Calculated properties

With DFT (PBEsol), we obtain for tetragonal CsLiMgTe2 (I-4m2) a Debye temperature from elastic wave velocities of 177.0 K.
With DFT (PBEsol), we obtain for rhombohedral Cu3TaSe3Te (R3m) a Debye temperature from elastic wave velocities of 225.9 K.
With DFT (PBEsol), we obtain for monoclinic InPt2Si2 (C2/m) a Debye temperature from elastic wave velocities of 293.6 K.
With DFT (PBEsol), we obtain for trigonal Ti2GeO6 (P-31m) a Debye temperature from elastic wave velocities of 799.3 K.
Calculations on orthorhombic Ir2CuNiAl4 (C222) with DFT (PBEsol) yield a Debye temperature from elastic wave velocities of 441.7 K.
With HSE06 hybrid DFT, we obtain for CaTaO3 (P4/mbm) a Debye temperature from elastic wave velocities of 477.1 K.
Calculations on tetragonal HfNi2Cu (P4/mmm) with DFT (PBEsol) yield a Debye temperature from elastic wave velocities of 370.8 K.
Calculations on CaZrSiGeO7 (P1) with rigid-ion Morse (force field) yield a Debye temperature from elastic wave velocities of 577.2 K.
With MACE-MPA-0 (machine-learned potential), we obtain for trigonal Ti5CrSe6 (P-31m) a Debye temperature from elastic wave velocities of 384.7 K.
With DFT (PBEsol), we obtain for orthorhombic Zr3MoN4 (Pmm2) a Debye temperature from elastic wave velocities of 656.9 K.
Calculations on hexagonal ScCd2 (P6/mmm) with BEEF-vdW yield a Debye temperature from elastic wave velocities of 253.1 K.
With optB88-vdW, we obtain for monoclinic AlBiS2 (C2/c) a Debye temperature from elastic wave velocities of 251.6 K.
With DFT (PBEsol), we obtain for tetragonal K2GaH5 (P4/mmm) a Debye temperature from elastic wave velocities of 358.1 K.
Calculations on orthorhombic In3PAs2 (Cmc2_1) with DFT (PBEsol) yield a Debye temperature from elastic wave velocities of 249.5 K.
With DFT (PBEsol), we obtain for orthorhombic YSc2In2N5 (Imm2) a Debye temperature from elastic wave velocities of 597.2 K.
With DFT (PBEsol), we obtain for tetragonal NbZn2Ga (P4/mmm) a Debye temperature from elastic wave velocities of 441.4 K.
With r2SCAN meta-GGA, we obtain for monoclinic Ag5InF8 (C2/m) a Debye temperature from elastic wave velocities of 147.2 K.
With PET-MAD-S 1.6 (machine-learned potential), we obtain for orthorhombic In6AsSb5 (Pmm2) a Debye temperature from elastic wave velocities of 200.4 K.
With DFT (PBEsol), we obtain for tetragonal Ba2HFBr2 (P-4m2) a Debye temperature from elastic wave velocities of 217.8 K.
With GAM, we obtain for Mg2LaTaSe6 (R-3) a Debye temperature from elastic wave velocities of 237.3 K.
Calculations on Na2HgCl4 (Cmmm) with PET-OMAD-S+D3(BJ) (machine-learned potential) yield a Debye temperature from elastic wave velocities of 189.2 K.
With DFT (PBEsol), we obtain for tetragonal Hf2ZrVN4 (P4mm) (remark: not the ground state) a Debye temperature from elastic wave velocities of 564.0 K.
With DFT (PBEsol), we obtain for Cd2Mg2STe3 (P3m1) a Debye temperature from elastic wave velocities of 179.6 K.
Calculations on rhombohedral ScCuOS (R-3m) with DFT (PBEsol) yield a Debye temperature from elastic wave velocities of 485.2 K.
With DFT (PBEsol), we obtain for tetragonal MgAg2SiS4 (P-42m) a Debye temperature from elastic wave velocities of 265.2 K.
Calculations on monoclinic Sc4AsSb2Bi (P2/m) with HSE06 hybrid DFT yield a Debye temperature from elastic wave velocities of 306.4 K.
Calculations on MgZn3F8 (Immm) with DFT (PBEsol) yield a Debye temperature from elastic wave velocities of 435.8 K.
Calculations on monoclinic Lu2InSn3O6 (C2/m) with r2SCAN meta-GGA yield a Debye temperature from elastic wave velocities of 333.1 K.
With rVV10+SOC, we obtain for Ba2HfS2Se2 (I4/mmm) a Debye temperature from elastic wave velocities of 246.4 K.
Calculations on monoclinic Al2Si2O7 (C2/m) with SevenNet-l3i5 (machine-learned potential) yield a Debye temperature from elastic wave velocities of 691.6 K.
With DFT (PBEsol), we obtain for tetragonal Ba2PtSe (P4/mmm) a Debye temperature from elastic wave velocities of 180.3 K.
Calculations on trigonal Be3CdZn2Te6 (P3m1) with DFT (PBEsol) yield a Debye temperature from elastic wave velocities of 244.2 K.